Simulation summary

| compound | case | functional | remark | result |
|---|---|---|---|---|
| Ti-on-Al substitutional defect at a CsCl-type NiAl Σ5 (210)[001] symmetric tilt CSL boundary | boundary loaded with 1.36 solute atoms per nm² | LAK + Landauer transport | the same calculation in r2SCAN missed its lab check on pure metals' clean boundaries; may not be converged | segregation-induced change in GB specific resistance 0.102 fΩ m²; RA 0.954 fΩ m²; average reflection probability R 49.2 %; Landauer conductance per unit cross-sectional area 0.5155 ×10¹⁵ S/m² |
| •As≡Ga3 dangling bond with an added F, near the interface of HfO2 on GaAs(110) | interface 1 (upper (110) face of GaAs under HfO2), 0.9 Å into GaAs | HISS | one site in one model; one charge is only metastable; a lower structure may be missing; the passivant doesn't stay bonded at the defect; the defect moves or rebonds away from this site; the same calculation in HSE06 missed its lab check | defect transition level (-1/-2) above EV of GaAs -0.06 eV |
| bare Cu(100) | ordered monolayer of the carboxylic acid C13H10O2 (R-COOH → RCOO* + ½ H2, R = biphenyl-4-yl), 3.94 molecules per nm², 2 per cell | optB88-vdW on rev-vdW-DF2 geometries | not checked against measurements; noisy by about 0.05 eV | bare-substrate work function 4.87 eV |
| Ga2O3 in the amorphous phase | O atom (bonded to 3 Ga at 1.83 to 1.85 Å), sample 8, generated by quenching, no defect introduced | r2SCAN | such values missed their lab check; a learned potential made the glass | ¹⁷O NMR quadrupolar coupling parameter C_Q 5.14 MHz; η (EFG) 0.26 |
| single Ag adatom on uncoated InAs(110) | - | PBEsol | the same calculation in r2SCAN+rVV10 missed its lab check on barriers; the program warned about an electronic state | hopping diffusion barrier along the second easiest direction 0.840 eV |
| cleavage of the Ge–O bond by H2O2 (O–O bond retained) in water for the Ge(OGeH3)2(OH)-OGeH3 cluster model of GeO2 | microsolvated by 3 extra waters, 1 mol/L etchant, associative route | B3LYP-D4/C-PCM | this method missed its lab check | free-energy increase ΔG at 25 °C between the two states identified by ωB97M-V as setting the barrier 59.6 kJ/mol |
| wurtzite Al0.67Sc0.33N(0001) capacitor with short-circuited Pt(111) electrodes | 8 cation planes thick, ordered alloy with zigzag chains of the rarer cation, fcc Pt strained to fit the film, abrupt single-domain model, polarized from bottom to top, with one added N atom in the layer of cation plane 2 from the bottom, one per 55 Å², neutral cell, planes counted from the interface that the polarization points away from | r²SCAN+rVV10 | not checked against measurements | energy shift of the bands in cation layer 7 upon defect formation (EF set to zero) 0.03 eV; energy shift of the bands in cation layer 8 upon defect formation (EF set to zero) 0.01 eV |
| gas-phase reaction Hf(CH3O)4 + CH3SH → Hf(CH3O)3(CH3S) + CH3OH | - | transition-state theory with Eckart tunneling on PW6B95-D3(BJ)//ωB97X-D3(BJ) | the same calculation in ωB97M-V missed its lab check on rates | log10 of the high-pressure-limit rate constant (cm³ molecule⁻¹ s⁻¹) at 100 °C -17.3; log10 of the high-pressure-limit rate constant (cm³ molecule⁻¹ s⁻¹) at 200 °C -16.6; log10 of the high-pressure-limit rate constant (cm³ molecule⁻¹ s⁻¹) at 300 °C -16.1; log10 of the high-pressure-limit rate constant (cm³ molecule⁻¹ s⁻¹) at 400 °C -15.7 |
| α-cristobalite SiO2(101) with OSi(CH3)3 and OH surface densities of 2.4 and 2.4 nm⁻², respectively | band of the rock of CH3 bonded to Si (mixed with the motion of the slab's own bonds; the highest in wavenumber of 3 such; 4 modes per cell) at the reacting site before the step O-H* + HfCl4 → O-HfCl3* + HCl, slab model with a cell area of 1.6 nm² | PBEsol | not checked against measurements; one of several forms of this termination; less sure, as it couples to atoms that were held; rough, from few k-points | in-plane IR intensity per cell (x + y) 330 km/mol |
| silicon vacancy close to the Si(111)/SiO2 interface | 8.0 Å into Si from interface 1, 4-fold Si-coordinated site | HSE06 | one site in one model; one charge is only metastable; this method missed its lab check | vertical trap level ET − EV(Si) for charge +2 → +1 0.03 eV; ionic relaxation energy in charge state +1 after a vertical transition from charge state +2 0.20 eV; mass-weighted displacement ΔQ between charge states +2 and +1 6.0 amu^½ Å |
| hexagonal 2H-WSe2 (P63/mmc) with Se sites 2.08% occupied by Sb (6.7×10²⁰ dopants/cm³) | non-SOC calculation, bulk layered phase, ordered array of charge-neutral dopants, undoped lattice constants from r2SCAN+rVV10 | TASK on r²SCAN+rVV10 geometries | the same calculation in HSE06 missed its lab check | optical effective mass m*_opt (undoped host, rigid bands, same hole concentration) 0.816 m0; unscreened Drude plasma frequency of the pure host with equivalent rigid-band hole doping 1.07 eV |
| H diffusion along the coincidence interface of Ru(0001) with Ta-terminated WC-type TaN(0001) | 16:13 surface unit cells, twist angle 13.9°, in-plane strain in TaN of 2.2% and 2.2% | PBEsol | the same calculation in r2SCAN missed its lab check; an idealized interface | Q ∥ [2-1-10] (incl. any defect formation) 0.82 eV; Q ∥ [01-10] (incl. any defect formation) 0.82 eV; change in diffusion activation energy from bulk to boundary (direction of lowest activation energy) 0.24 eV; effective boundary activation energy with segregation, Qgb + E_seg, minus the bulk activation energy (lowest-Q direction) -0.19 eV |